Computed values

crystal; symmetry; functional; magnetic moment [μB/atom]
monoclinic bismuth antimonate; C2/c, no. 15; GGA-PBE; 0.00
CoMnMoO6; P-421m, no. 113; PBE+U; 0.67